| compound | system | functional | remark | result |
|---|---|---|---|---|
| TiN(111), with a full layer of O in the places of the next N, and H on one O in three, carrying the product of O-H* + MoOF4 → O-MoOF3* + HF | H2 adsorbed, 0.93 nm² cell | r²SCAN+rVV10 | - | adsorption-induced change in cell dipole moment, positive with the positive end outward 0.03 e Å; adsorption-induced work function change -0.06 eV; zero-point energy (ZPE) contribution to the adsorption energy 0.05 eV; harmonic entropy change of adsorption, ΔS_ads(250 °C, 1 bar) -59 J/(mol K) |
| clean a-Al2O3 surface | tricarbonyl(2,3-dimethylbutadiene)ruthenium adsorbed, 1.11 nm² cell | r²SCAN+rVV10 | one patch of a glass that a learned potential made | adsorption-induced change in cell dipole moment, positive with the positive end outward 0.76 e Å; zero-point energy (ZPE) contribution to the adsorption energy 0.04 eV; harmonic entropy change of adsorption, ΔS_ads(250 °C, 1 bar) -219 J/(mol K) |
| amorphous HfO2 film surface with an areal OH density of 6.7/nm² | Ge2H6 adsorbed, 1.19 nm² cell | r²SCAN+rVV10 | one patch of a glass that a learned potential made | adsorption-induced change in cell dipole moment, positive with the positive end outward 0.05 e Å; zero-point energy (ZPE) contribution to the adsorption energy 0.02 eV; harmonic entropy change of adsorption, ΔS_ads(250 °C, 1 bar) -141 J/(mol K) |
| Si(110) slab with one H adsorbed on each Si atom of the top layer | tricarbonyl(trimethylenemethane)ruthenium adsorbed, 1.25 nm² cell | r²SCAN+rVV10 | - | adsorption-induced change in cell dipole moment, positive with the positive end outward 0.08 e Å; zero-point energy (ZPE) contribution to the adsorption energy 0.01 eV; harmonic entropy change of adsorption, ΔS_ads(250 °C, 1 bar) -168 J/(mol K) |
| β-Si3N4(0001) with 6.0 OH and 6.0 NH per nm², carrying the product of O-H* + Ru(dmpd)2 → O-Ru(dmpd)* + Hdmpd | H2 adsorbed, 1.50 nm² cell | r²SCAN+rVV10 | the precursor's own reaction is doubtful; the slab has a lower form | adsorption-induced change in cell dipole moment, positive with the positive end outward 0.29 e Å; zero-point energy (ZPE) contribution to the adsorption energy 0.17 eV; harmonic entropy change of adsorption, ΔS_ads(250 °C, 1 bar) -127 J/(mol K) |
| rutile SnO2(110) terminated by 4.7 terminal and 4.7 bridging OH groups per nm² | tetrakis(dimethylamido)hafnium adsorbed, 1.29 nm² cell | r²SCAN+rVV10 | a lower, reacted state exists; an electron probably moves on adsorption; sensitive to the slab's thickness | adsorption-induced change in cell dipole moment, positive with the positive end outward 1.23 e Å; zero-point energy (ZPE) contribution to the adsorption energy 0.06 eV; harmonic entropy change of adsorption, ΔS_ads(250 °C, 1 bar) -248 J/(mol K) |
| bare W(110) slab | NH3 adsorbed on a full inhibitor layer of butanethiol (bound by BuSH → C4H9S* + ½ H2; 6.1 per nm²), 1.48 nm² cell | r²SCAN+rVV10 | includes a rearrangement of the surface | adsorption-induced change in cell dipole moment, positive with the positive end outward 0.00 e Å; adsorption-induced work function change 0.00 eV; zero-point energy (ZPE) contribution to the adsorption energy 0.14 eV; harmonic entropy change of adsorption, ΔS_ads(250 °C, 1 bar) -158 J/(mol K) |
| H-terminated Ru(0001) with one H atom in every fcc hollow | tricarbonyl(2,3-dimethylbutadiene)ruthenium adsorbed, 1.01 nm² cell | r²SCAN+rVV10 | - | adsorption-induced change in cell dipole moment, positive with the positive end outward -0.27 e Å; adsorption-induced work function change 0.49 eV; zero-point energy (ZPE) contribution to the adsorption energy -0.01 eV; harmonic entropy change of adsorption, ΔS_ads(250 °C, 1 bar) -182 J/(mol K) |
| AlN(0001), with NH2 on three in four of the top Al atoms and NH3 on the rest, carrying the product of RuCpEt(CO)2 → Ru(C5H5)Et(CO)* + CO | H2 adsorbed, 1.00 nm² cell | r²SCAN+rVV10 | the polar slab has an unscreened field; the precursor's own reaction is doubtful | adsorption-induced change in cell dipole moment, positive with the positive end outward 0.00 e Å; zero-point energy (ZPE) contribution to the adsorption energy 0.04 eV; harmonic entropy change of adsorption, ΔS_ads(250 °C, 1 bar) -63 J/(mol K) |
| hexagonal La2O3(0001) surface with a hydroxyl density of 10.0 OH/nm² | RuO4 adsorbed, 1.20 nm² cell | r²SCAN+rVV10 | an electron probably moves on adsorption; its electronic state is in doubt; the slab has a lower form; the surface has many forms, and lower ones may exist | adsorption-induced change in cell dipole moment, positive with the positive end outward -0.53 e Å; zero-point energy (ZPE) contribution to the adsorption energy 0.03 eV; harmonic entropy change of adsorption, ΔS_ads(250 °C, 1 bar) -156 J/(mol K) |
| methylated a-SiO2 slab modeling SiOCH, bearing 2.8 Si-CH3 groups and 1.4 OH groups per nm² | H2 adsorbed on a full inhibitor layer of butanoic acid (bound by nPrCOOH + OH* → C4H7O2* + H2O; 0.7 per nm²), 1.45 nm² cell | r²SCAN+rVV10 | one patch of a glass that a learned potential made; the slab may have a lower form | adsorption-induced change in cell dipole moment, positive with the positive end outward -0.01 e Å; zero-point energy (ZPE) contribution to the adsorption energy 0.04 eV; harmonic entropy change of adsorption, ΔS_ads(250 °C, 1 bar) -61 J/(mol K) |
| amorphous WO3 with 4.1 OH per nm² (a model of tungsten's native oxide), carrying the product of MoF6 → MoF5* + F* | H2 adsorbed, 1.46 nm² cell | r²SCAN+rVV10 | one patch of a glass that a learned potential made; the precursor's own reaction is doubtful | adsorption-induced change in cell dipole moment, positive with the positive end outward 0.04 e Å; zero-point energy (ZPE) contribution to the adsorption energy 0.07 eV; harmonic entropy change of adsorption, ΔS_ads(250 °C, 1 bar) -83 J/(mol K) |
| amorphous Ta2O5 with 4.7 OH per nm² | bis(cyclopentadienyl)dihydridomolybdenum adsorbed, 1.27 nm² cell | r²SCAN+rVV10 | one patch of a glass that a learned potential made; the slab has a lower form | adsorption-induced change in cell dipole moment, positive with the positive end outward 0.29 e Å; zero-point energy (ZPE) contribution to the adsorption energy 0.04 eV; harmonic entropy change of adsorption, ΔS_ads(250 °C, 1 bar) -186 J/(mol K) |
| bare Cu(110) slab | MoCl5 adsorbed, 1.08 nm² cell | r²SCAN+rVV10 | - | adsorption-induced change in cell dipole moment, positive with the positive end outward -0.77 e Å; adsorption-induced work function change 1.15 eV; zero-point energy (ZPE) contribution to the adsorption energy 0.01 eV; harmonic entropy change of adsorption, ΔS_ads(250 °C, 1 bar) -194 J/(mol K) |
| bare Mo(110) slab | (1,3-cyclohexadiene)(p-cymene)ruthenium adsorbed, 1.12 nm² cell | r²SCAN+rVV10 | crowded by its periodic images; the adsorbed molecule has a nearly broken bond | adsorption-induced change in cell dipole moment, positive with the positive end outward 0.89 e Å; adsorption-induced work function change -1.49 eV; zero-point energy (ZPE) contribution to the adsorption energy -0.23 eV; harmonic entropy change of adsorption, ΔS_ads(250 °C, 1 bar) -237 J/(mol K) |
| bare Co(0001) slab | bis(acetylacetonato)dicarbonylruthenium adsorbed, 1.47 nm² cell | r²SCAN+rVV10 | crowded by its periodic images; the adsorbed molecule has a nearly broken bond | adsorption-induced change in cell dipole moment, positive with the positive end outward 0.73 e Å; adsorption-induced work function change -0.89 eV; zero-point energy (ZPE) contribution to the adsorption energy -0.19 eV; harmonic entropy change of adsorption, ΔS_ads(250 °C, 1 bar) -265 J/(mol K) |